First-principles data

WC gives Al4CoLa (No. 63) (remark: doubtful: it includes the strain energy of another functional's geometry) a ΔHf of -0.5 eV/atom. SevenNet-0+D3(BJ) (machine-learned potential) gives C2H4FNS (No. 2) a ΔHf of -0.4 eV/atom. HISS+SOC gives GaTi2C (No. 160) ([1-100] axis strained uniaxially by -2%) a calculated electronic band gap of 0.0 eV. HSE predicts that Zn2SeTe (No. 156) has a calculated minimum vertical band gap of 1.468 eV. When ZnSe0.5Te0.5 (alloy, F-43m) is measured, the band gap is 2.3 eV. PET-OMAD-S (machine-learned potential) gives SnPbTeSe (No. 25) ([100] axis strained uniaxially by -1%) an energy relative to the unstrained structure of 0.311 meV per atom and a stress along the uniaxial loading direction (positive for tension) of -0.334 GPa. HSE gives LiNi3 (No. 25) a total magnetic moment per atom of 0.5 μB/atom. MACE-MPA-0 (machine-learned potential) gives NiZr2AsP (No. 194) a C44 of 119.9 GPa, a Poisson's ratio (Voigt–Reuss–Hill average) of 0.272, a longitudinal acoustic velocity (polycrystalline average) of 6.531 km/s, a polycrystalline transverse sound velocity of 3.657 km/s and a Debye temperature (elastic) of 472.9 K. GGA-PBEsol predicts that CaSrNaKCl6 (No. 146) has a calculated minimum vertical band gap of 5.357 eV.